Simulation summary

gaseous C2F2, name: difluoroacetylene by ωB97X-D3(BJ) => length of the C–F bond 1.286 Å, carbon–carbon distance 1.183 Å
a-SiO2 with an OH site density of 4.1 sites/nm², tris(acetylacetonato)ruthenium adsorbed on a full inhibitor layer of (dimethylamino)trimethylsilane (bound by SiMe3(NMe2) + H* → SiC3H9* + C2H7N; 2.8 per nm²), 1.45 nm² cell, gas at 10 Pa by transition-state theory on rev-vdW-DF2//r2SCAN+rVV10 (remark: not checked against measurements; crowded by its periodic images; one patch of a glass that a learned potential made; the slab has a lower form; with estimated vibrations) => lg θ_eq for molecular adsorption at 250 °C, with no reactions considered -8.7
wurtzite AlN co-doped with Mg (25% of cation sites) and Ta (12.5% of cation sites), (0001) film at -1% biaxial strain, one quasi-random Al30Mg12Ta6N48 cell, lowest unconstrained path found for polarization reversal in 48 formula units by HSE06 on r2SCAN+rVV10 geometries (remark: not checked against measurements) => barrier height for polarization switching 60.5 meV per formula unit
a-InGaZnO4 at a low density of 5.53 g/cm³, Ga atom (bonded to 4 O; 3.45 Å from the defect) at an O vacancy holding one H (charge -1; as H on metal; the missing O was bonded to 2 In and 1 Ga; nearest metals Ga at 2.0 Å, In at 2.6 Å, In at 2.9 Å, Ga at 2.9 Å and Zn at 3.3 Å) by DFT-r2SCAN (remark: such values missed their lab check; a learned potential made the glass; metals trap two of the electrons, and in HSE06 such forms are almost never as stable as charge +1) => gallium-71 quadrupolar coupling C_Q 10.1 MHz, electric field gradient asymmetry parameter 0.72
hydroxyl-terminated wurtzite ZnO(0001) with bridging OH at a surface density of 5.6 nm⁻², surface Zn atom (bonded to 4 O; 1.3 Å below the adsorbate-free surface's top heavy atom; one of 2 alike) beside reacted acetylacetone (enol) (split into C5H7O2 (on Zn) and H (on O)), coverage 0.92 per nm² by r2SCAN on r2SCAN+rVV10 geometries (remark: the slab has an unscreened polarization field; other products may be lower) => net Bader charge of the zinc atom in the ground state 1.28 e, Bader charge of Zn with the core hole (hole charge included) 1.85 e, spread of the Zn 2p3/2 initial-state shifts across like atoms (highest minus lowest) 0.08 eV
[Ta(OH)]⁺ → [OH]⁺ + Ta (gas phase) by ωB97M-V//ωB97X-D3(BJ) (remark: not checked against measurements; includes a large, rough spin-orbit shift; a ground state's spin is unsure; an atom's spin-orbit lowering may be too small) => E_diss at 0 K 10.70 eV
the aqueous oxidation of the Ge-Si bond of Ge(SiH3)(OH)2-SiH3 (a cluster model of SiGe) by H2O2, 3 further explicit waters, etchant at 1 mol/L, multistep oxidation by r2SCAN-D4/SMD//B3LYP-D4 (remark: this method missed its lab check; ωB97M-V's barriers for Ge and SiGe are far above those from measured etch rates) => free energy of activation ΔG_act (25 °C, max. rise from reactants or any prior minimum) 68.3 kJ/mol, base-10 logarithm of the per-bond Eyring rate in s⁻¹ at 25 °C and an etchant concentration of 1 mol L⁻¹ 0.8
tetragonal ordered Ge0.25Si0.75 (#115), nickel incorporated on the silicon sublattice, an ordered alloy, on the 1c site with 4 Si neighbours at a mean 2.36 Å, with the pure elements as reservoirs by rev-vdW-DF2 with HSE06 band edges (remark: not checked against measurements) => formation energy with the Fermi level at midgap 1.29 eV, preferred defect charge q with the electron chemical potential at mid-gap 0.00 e
zinc-blende BP (F-43m), interstitial Ni by DD-RSH-CAM (remark: a lower state may be missing; a further charge may be stable; this method missed its lab check) => most positive stable charge state 1 e, lowest stable charge state q 0.00 e
anti-aligned SnSe2 bilayer in the AbC AcB registry, under a vertical pressure of 1 GPa, sites lettered from the bottom, anions in capitals by optB86b-vdW (remark: not checked against measurements) => VBM energy with the top-side vacuum level set to zero -6.019 eV, E_CBM − E_vac (top side) -5.464 eV
dissociation of adsorbed Nb(CH3) into adsorbed Nb and adsorbed CH3 on the Si-terminated NbSi2(10-12) surface by harmonic transition-state theory on r2SCAN+rVV10//rev-vdW-DF2 (remark: the same calculation in rev-vdW-DF2 missed its lab check on barriers; the saddle has no imaginary mode on a rigid slab; an earlier saddle may be higher; the saddle is mainly another motion than the bond's breaking) => log10 of the rate constant of the forward reaction in s⁻¹ at 200 °C 4.5, log10 of the rate constant of the forward reaction in s⁻¹ at 300 °C 5.7, log10 of the rate constant of the forward reaction in s⁻¹ at 400 °C 6.6
beta-gallium oxide, copper incorporated on the gallium sublattice, charge +1, spin 3/2, on the Ga site with 6 O at a mean 2.00 Å, about Cs symmetry, nucleus: Cu with 6 O at 1.94 to 2.03 Å, part of the defect and with the most spin by DFT-HSE06 (remark: not checked against measurements) => C_Q(⁶³Cu) -13.1 MHz, asymmetry parameter η 0.18